Calculated properties

Q: What does LDA on r2SCAN+rVV10 geometries give for (0001)-oriented wurtzite Al₀.₆₇Sc₀.₃₃N between shorted (110)-oriented molybdenum electrodes (8 cation planes thick, ordered alloy with zigzag chains of the rarer cation, bcc Mo strained to fit the film, abrupt single-domain model, with 1/3 H added for each outermost cation at its top interface, polarized toward the top interface) (remark: the same calculation in HSE06 missed its lab check)?
A: The Schottky barrier for electrons Φ_Bn (P away from the contact) is 0.82 eV, the φ_Bn at the interface where P points from the film into the electrode is 1.09 eV, the p-type Schottky barrier with polarisation pointing away from the interface is 2.00 eV and the Schottky barrier for holes Φ_Bp (P toward the contact) is 1.73 eV.

Task: estimate the LDA on r2SCAN+rVV10 geometries result for an m-phase (P21/c) HfO₂(001) capacitor with Rh(110) top and bottom electrodes shorted together (8-cation-plane film at the polar phase's lattice, twofold axis a ∥ the polar phase's long axis, fcc Rh strained to fit the film, abrupt single-domain) (remark: the same calculation in HSE06 missed its lab check).
Answer: Schottky barrier for electrons, averaged over the two electrodes 1.38 eV and two-interface average hole barrier Φ_h 2.59 eV

Q: What does RPBE on r2SCAN+rVV10 geometries give for a zero-bias junction of FE Hf₀.₅Zr₀.₅O₂(001) (Pca2_1) with Ti-terminated TiN(111) on both sides (8 cation planes, ordered alloy model, TiN in the rock-salt structure strained to fit the film, abrupt interfaces with a single polar domain, P counted from cubic fluorite, top-interface first electrode plane with its metal swapped for Al, polarized toward the top interface) (remark: the same calculation in HSE06 missed its lab check; electrons in the film probably pin an interface's barrier; the film became distorted at an interface)?
A: The Schottky barrier for electrons Φ_Bn (P away from the contact) is 0.87 eV, the φ_Bn at the interface where P points from the film into the electrode is 0.22 eV, the p-type Schottky barrier with polarisation pointing away from the interface is 3.28 eV and the Schottky barrier for holes Φ_Bp (P toward the contact) is 3.93 eV.

Task: estimate the TASK on r2SCAN+rVV10 geometries result for a zero-bias junction of FE ZrO₂(001) (Pca2_1) with Ti-terminated TiN(111) on both sides (8 cation planes thick, rock-salt TiN strained to fit the film, abrupt single-domain model, polarization counted from cubic fluorite, with 1/2 N added for each outermost cation at its top interface, polarized toward the top interface) (remark: the same calculation in HSE06 missed its lab check).
Answer: Schottky barrier for electrons Φ_Bn (P away from the contact) 1.09 eV, φ_Bn at the interface where P points from the film into the electrode 0.66 eV, p-type Schottky barrier with polarisation pointing away from the interface 4.04 eV and Schottky barrier for holes Φ_Bp (P toward the contact) 4.47 eV

Q: What does LDA on r2SCAN+rVV10 geometries give for a zero-bias MIM junction of FE HfO₂(001) (Pca2_1) with Mo(110) on both sides (8 cation planes thick, bcc Mo strained to fit the film, abrupt single-domain model, polarization counted from cubic fluorite, with 1 O added for each outermost cation at its top interface, polarized toward the top interface) (remark: the same calculation in HSE06 missed its lab check)?
A: The Schottky barrier for electrons Φ_Bn (P away from the contact) is 1.52 eV, the φ_Bn at the interface where P points from the film into the electrode is 1.57 eV, the p-type Schottky barrier with polarisation pointing away from the interface is 2.77 eV and the Schottky barrier for holes Φ_Bp (P toward the contact) is 2.72 eV.

Task: estimate the PBEsol with a finer k-mesh on r2SCAN+rVV10 geometries result for a short-circuited Pt(111)/Hf₀.₅Zr₀.₅O₂(111)/Pt(111) capacitor with the film in the ferroelectric Pca2_1 phase (6 cation planes thick, ordered alloy, fcc Pt strained to fit the film, abrupt single-domain model, polarization counted from cubic fluorite, with 1 O added for each outermost cation at its top interface, polarized toward the top interface) (remark: the same calculation in HSE06 missed its lab check; an electrode reconstructed).
Answer: Schottky barrier for electrons Φ_Bn (P away from the contact) 2.30 eV, φ_Bn at the interface where P points from the film into the electrode 2.95 eV, p-type Schottky barrier with polarisation pointing away from the interface 1.75 eV and Schottky barrier for holes Φ_Bp (P toward the contact) 1.10 eV

Task: estimate the RPBE on r2SCAN+rVV10 geometries result for a zero-bias junction of FE HfO₂(001) (Pca2_1) with N-terminated WN(0001) on both sides (film: 8 cation layers, single domain, electrodes: NiAs-type WN strained to film, interfaces: abrupt, polarization reference: cubic fluorite) (remark: the same calculation in HSE06 missed its lab check; the electrode is strained by up to 6.7%; an electrode reconstructed).
Answer: Schottky barrier for electrons Φ_Bn (P away from the contact) 1.60 eV and Schottky barrier for holes Φ_Bp (P toward the contact) 0.07 eV

Q: What does LDA on r2SCAN+rVV10 geometries give for a zero-bias MIM junction of FE Hf₀.₅Zr₀.₅O₂(111) (Pca2_1) with Ru(0001) on both sides (film 6 cation planes thick, ordered alloying, hcp Ru at the film's in-plane lattice constant, sharp monodomain, cubic fluorite reference for P, Pt monolayer substituting the top electrode's film-side first plane, polarization pointing from the top interface toward the bottom) (remark: the same calculation in HSE06 missed its lab check)?
A: The Schottky barrier for electrons Φ_Bn (P away from the contact) is 1.98 eV, the φ_Bn at the interface where P points from the film into the electrode is 1.72 eV, the p-type Schottky barrier with polarisation pointing away from the interface is 1.98 eV and the Schottky barrier for holes Φ_Bp (P toward the contact) is 2.25 eV.

Task: estimate the spin-polarized r2SCAN+rVV10 on geometries relaxed without spin result for a PbZr₀.₅Ti₀.₅O₃(001) slab in the tetragonal P4mm phase between two O-terminated IrO₂(101) contacts held at equal potential (11 cation planes thick, ending in PbO, ordered alloy, rutile IrO2 strained to fit the film, single domain) (remark: the same calculation in HSE06 missed its lab check; the electrode is strained by up to 5.9%; an interface reacted).
Answer: Schottky barrier for electrons Φ_Bn (P away from the contact) 1.76 eV, φ_Bn at the interface where P points from the film into the electrode 1.28 eV, p-type Schottky barrier with polarisation pointing away from the interface 1.05 eV and Schottky barrier for holes Φ_Bp (P toward the contact) 1.52 eV

Task: estimate the r2SCAN+rVV10 result for (0001)-oriented wurtzite Al₀.₆₇Sc₀.₃₃N between shorted (111)-oriented platinum electrodes (8 cation monolayers, zigzag cation ordering, fcc Pt electrodes strained to the film's in-plane lattice, abrupt single-domain, electrode metal of the first plane at the top interface swapped for Ru, P pointing from the top interface toward the bottom one) (remark: the same calculation in HSE06 missed its lab check; an electrode reconstructed).
Answer: Schottky barrier for electrons Φ_Bn (P away from the contact) 1.62 eV, φ_Bn at the interface where P points from the film into the electrode 2.24 eV, p-type Schottky barrier with polarisation pointing away from the interface 1.75 eV and Schottky barrier for holes Φ_Bp (P toward the contact) 1.12 eV

Task: estimate the r2SCAN+rVV10 result for a shorted capacitor of tetragonal (P4mm) KNbO3 (001) between Rh(001) electrodes (16 cation planes thick, ending in NbO2 below and KO above, fcc Rh strained to fit the film, abrupt single-domain model, polarized toward the top interface) (remark: the same calculation in HSE06 missed its lab check; sensitive to the k-mesh; a band edge is near the Fermi level in r2SCAN+rVV10, so carriers may spill into the film).
Answer: Schottky barrier for electrons Φ_Bn (P away from the contact) 0.18 eV, φ_Bn at the interface where P points from the film into the electrode 0.05 eV, p-type Schottky barrier with polarisation pointing away from the interface 1.80 eV and Schottky barrier for holes Φ_Bp (P toward the contact) 1.94 eV

Task: estimate the r2SCAN+rVV10 result for a zero-bias MIM junction of FE Hf₀.₅Zr₀.₅O₂(001) (Pca2_1) with W(110) on both sides (8 cation planes thick, ordered alloy, bcc W strained to fit the film, single domain, polarization counted from cubic fluorite, with Sn in place of all the outermost cations at its top interface, polarized toward the top interface) (remark: the same calculation in HSE06 missed its lab check; an interface reacted).
Answer: Schottky barrier for electrons Φ_Bn (P away from the contact) 1.82 eV, φ_Bn at the interface where P points from the film into the electrode 2.41 eV, p-type Schottky barrier with polarisation pointing away from the interface 2.86 eV and Schottky barrier for holes Φ_Bp (P toward the contact) 2.27 eV

Q: What does RPBE on r2SCAN+rVV10 geometries give for a capacitor at V = 0 (film: wurtzite Zn₀.₆₇Mg₀.₃₃O (0001), both electrodes: NiAl (001) with Ni termination) (8 cation layers thick, ordered alloy with zigzag minority-cation chains, CsCl-type NiAl strained to match the film, abrupt interfaces, single domain) (remark: the same calculation in HSE06 missed its lab check; a band edge is near the Fermi level in r2SCAN+rVV10, so carriers may spill into the film)?
A: The Schottky barrier for electrons Φ_Bn (P away from the contact) is -0.10 eV, the φ_Bn at the interface where P points from the film into the electrode is 0.32 eV, the p-type Schottky barrier with polarisation pointing away from the interface is 1.93 eV and the Schottky barrier for holes Φ_Bp (P toward the contact) is 1.51 eV.

Q: What does LDA on r2SCAN+rVV10 geometries give for a slab of hexagonal wurtzite Zn₀.₆₇Mg₀.₃₃O(0001) in contact on both sides with the B-terminated surface of short-circuited TiB₂(0001) electrodes (8 cation layers thick, ordered alloy with zigzag minority-cation chains, AlB₂-type TiB₂ strained to match the film, abrupt interfaces, single domain) (remark: the same calculation in HSE06 missed its lab check; the electrode is strained by up to 7.3%; an electrode reconstructed; carriers spilled into the film in r2SCAN+rVV10, so barriers and fields reflect a pinned band edge, not the interface)?
A: The Schottky barrier for electrons Φ_Bn (P away from the contact) is -1.15 eV, the φ_Bn at the interface where P points from the film into the electrode is 0.92 eV, the p-type Schottky barrier with polarisation pointing away from the interface is 2.77 eV and the Schottky barrier for holes Φ_Bp (P toward the contact) is 0.70 eV.

Task: estimate the TASK on r2SCAN+rVV10 geometries result for a zero-bias MIM junction of FE Hf₀.₅Zr₀.₅O₂(001) (Pca2_1) with Mo(110) on both sides (8 cation layers thick, ordered cation sublattice, bcc Mo matched to the film's in-plane cell, single-domain model with abrupt interfaces, polarization taken relative to cubic fluorite, Nb-substituted first electrode plane at the top interface, polarization pointing toward that interface) (remark: the same calculation in HSE06 missed its lab check).
Answer: Schottky barrier for electrons Φ_Bn (P away from the contact) 1.86 eV, φ_Bn at the interface where P points from the film into the electrode 1.43 eV, p-type Schottky barrier with polarisation pointing away from the interface 3.48 eV and Schottky barrier for holes Φ_Bp (P toward the contact) 3.92 eV

Q: What does PBEsol on r2SCAN+rVV10 geometries give for a capacitor at V = 0 (film: wurtzite Al₀.₆₇Sc₀.₃₃N (0001), both electrodes: TiN (111) with Ti termination) (8 cation planes thick, ordered alloy with zigzag chains of the rarer cation, rock-salt TiN strained to fit the film, single domain, with Si in place of all the outermost cations at its top interface, polarized away from the top interface) (remark: the same calculation in HSE06 missed its lab check; the electrode is strained by up to 5.6%; an interface reacted; carriers spilled into the film in r2SCAN+rVV10, so barriers and fields reflect a pinned band edge, not the interface)?
A: The Schottky barrier for electrons Φ_Bn (P away from the contact) is -0.45 eV, the φ_Bn at the interface where P points from the film into the electrode is 1.63 eV, the p-type Schottky barrier with polarisation pointing away from the interface is 3.49 eV and the Schottky barrier for holes Φ_Bp (P toward the contact) is 1.41 eV.

Q: What does spin-polarized r2SCAN+rVV10 on geometries relaxed without spin give for a shorted capacitor of tetragonal (P42/nmc) ZrO2 (100) between O-ended RuO2(100) electrodes (8 cation planes thick, clamped to the polar phase's lattice, pseudocubic indices, fourfold axis in the plane along the polar phase's long axis, rutile RuO2 strained to fit the film, single domain) (remark: the same calculation in HSE06 missed its lab check; an electrode reconstructed; an interface reacted; sensitive to spin)?
A: The Schottky barrier for electrons, averaged over the two electrodes is 2.58 eV and the two-interface average hole barrier Φ_h is 2.01 eV.

Q: What does spin-polarized r2SCAN+rVV10 on geometries relaxed without spin give for a shorted capacitor of wurtzite Al0.86Sc0.14N (0001) between N-ended WN(0001) electrodes (8 cation planes thick, ordered alloy with zigzag chains of the rarer cation, NiAs-type WN strained to fit the film, abrupt single-domain model) (remark: the same calculation in HSE06 missed its lab check; an electrode reconstructed)?
A: The Schottky barrier for electrons Φ_Bn (P away from the contact) is 3.12 eV, the φ_Bn at the interface where P points from the film into the electrode is 3.39 eV, the p-type Schottky barrier with polarisation pointing away from the interface is 0.81 eV and the Schottky barrier for holes Φ_Bp (P toward the contact) is 0.53 eV.

Task: estimate the PBEsol on r2SCAN+rVV10 geometries result for a zero-bias MIM junction of FE Hf₀.₅Zr₀.₅O₂(001) (Pca2_1) with V(111) on both sides (thickness 8 cation planes, chemically ordered alloy, bcc-V strained in plane to the ferroelectric, atomically sharp interfaces, monodomain, polarization with respect to the cubic fluorite phase) (remark: the same calculation in HSE06 missed its lab check; an electrode reconstructed).
Answer: Schottky barrier for electrons Φ_Bn (P away from the contact) 0.87 eV, φ_Bn at the interface where P points from the film into the electrode 1.07 eV, p-type Schottky barrier with polarisation pointing away from the interface 3.17 eV and Schottky barrier for holes Φ_Bp (P toward the contact) 2.96 eV

Task: estimate the TASK on r2SCAN+rVV10 geometries result for a zero-bias MIM junction of FE ZrO₂(001) (Pca2_1) with W(110) on both sides (8 cation planes thick, bcc W strained to fit the film, abrupt single-domain model, polarization counted from cubic fluorite, with 1/2 H added for each outermost cation at its top interface, polarized toward the top interface) (remark: the same calculation in HSE06 missed its lab check).
Answer: Schottky barrier for electrons Φ_Bn (P away from the contact) 1.88 eV, φ_Bn at the interface where P points from the film into the electrode 2.04 eV, p-type Schottky barrier with polarisation pointing away from the interface 3.24 eV and Schottky barrier for holes Φ_Bp (P toward the contact) 3.09 eV

Task: estimate the PBEsol on r2SCAN+rVV10 geometries result for the RhAl(110)/wz-ZnO(0001)/RhAl(110) stack in short circuit (8-cation-layer film, RhAl electrodes (CsCl structure) strained to the film's lattice, monodomain, sharp interfaces) (remark: the same calculation in HSE06 missed its lab check; the electrode is strained by up to 6.0%; carriers spilled into the film in r2SCAN+rVV10, so barriers and fields reflect a pinned band edge, not the interface).
Answer: Schottky barrier for electrons Φ_Bn (P away from the contact) -1.07 eV, φ_Bn at the interface where P points from the film into the electrode -0.06 eV, p-type Schottky barrier with polarisation pointing away from the interface 1.78 eV and Schottky barrier for holes Φ_Bp (P toward the contact) 0.76 eV

Task: estimate the PBEsol with a finer k-mesh on r2SCAN+rVV10 geometries result for a zero-bias MIM junction of FE ZrO₂(001) (Pca2_1) with Mo(110) on both sides (8 cation planes thick, bcc Mo strained to fit the film, abrupt single-domain model, polarization counted from cubic fluorite, with 1 O removed for each outermost cation at its top interface, polarized away from the top interface) (remark: the same calculation in HSE06 missed its lab check).
Answer: Schottky barrier for electrons Φ_Bn (P away from the contact) 1.01 eV, φ_Bn at the interface where P points from the film into the electrode 1.19 eV, p-type Schottky barrier with polarisation pointing away from the interface 2.84 eV and Schottky barrier for holes Φ_Bp (P toward the contact) 2.66 eV

Task: estimate the RPBE on r2SCAN+rVV10 geometries result for a shorted capacitor of tetragonal (P4mm) BaTiO3 (001) between Cr(001) electrodes (17 cation planes thick, ending in BaO, bcc Cr strained to fit the film, started as one domain, polarity named as it started) (remark: the same calculation in HSE06 missed its lab check; the film split into two opposed domains, so its polarization and field are only means; carriers spilled into the film in r2SCAN+rVV10, so barriers and fields reflect a pinned band edge, not the interface; rough, as the potential in the film isn't linear).
Answer: Schottky barrier for electrons Φ_Bn (P away from the contact) -0.47 eV, φ_Bn at the interface where P points from the film into the electrode -0.48 eV, p-type Schottky barrier with polarisation pointing away from the interface 2.30 eV and Schottky barrier for holes Φ_Bp (P toward the contact) 2.31 eV

Task: estimate the HSE06 band edges on the r2SCAN+rVV10 line-up result for a shorted capacitor of wurtzite AlN (0001) between Pt(111) electrodes (8 cation planes thick, fcc Pt strained to fit the film, single domain, with 1/3 F added for each outermost cation at its top interface, polarized toward the top interface) (remark: this method missed its lab check; an electrode reconstructed).
Answer: Schottky barrier for electrons Φ_Bn (P away from the contact) 3.54 eV, φ_Bn at the interface where P points from the film into the electrode 2.94 eV, p-type Schottky barrier with polarisation pointing away from the interface 2.11 eV and Schottky barrier for holes Φ_Bp (P toward the contact) 2.71 eV